Simulation summary

compound  space group  system  method  result
Ga3Sb2As  Cmc21  -  r²SCAN+rVV10  enthalpy of formation -0.3 eV atom⁻¹
MgLaCsTe3  Cmcm, No. 63  Li_Mg  the study of a defect (r²SCAN, along one configuration coordinate)  acceptor emission bandwidth at RT 0.45 eV; defect Huang-Rhys factor S 50.9
Ba4Na5K3O8  P-3m1, No. 164  -  DFT-HSE06  calculated smallest direct gap 3.71 eV
AlMoSi  P3_212, No. 153  (11-21) facet  the study of adsorption in HSE06 (starting from r²SCAN's structures)  E_ads(H) from HSE06 -0.58 eV; E_ads(N) from HSE06 -1.00 eV; difference in adsorption energies (H minus N) at the HSE06 level 0.42 eV
Ge2S3F  R3  -  r²SCAN+rVV10  enthalpy of formation -0.7 eV atom⁻¹
NiLaAsO  P4/nmm, No. 129  (102) facet  DFT-r2SCAN  H2 adsorption energy ΔE_ads in the molecular state from r2SCAN -0.10 eV
Pb2Cu5Hf8  Cmmm, No. 65  -  DFT-r2SCAN  mass per unit volume 12.19 g/cm3; energy above the lowest-energy combination of other phases 59 meV/atom; cohesive energy E_c 5.18 eV atom⁻¹; electronic DOS g(E_F) 0.58 per eV per atom
Pt3AgCsSe4  P6/mmm, No. 191  -  G0W0 with spin-orbit coupling  calculated energy gap 1.3 eV
Zn4InAsSe4  R3m  -  r²SCAN+rVV10  enthalpy of formation -0.7 eV atom⁻¹
CdZn(NH2)F3  P21  (001) surface  DFT-r2SCAN  surface formation energy 0.3 J/m²
HfNa2GeO5  Cmc2_1, No. 36  start: r²SCAN  GW (G₀W₀@r²SCAN)  calculated energy gap 6.0 eV
Ti5ScN4  P-1, No. 2  -  DFT-PBEsol  elastic shear modulus 139 GPa; elastic modulus (E) 337 GPa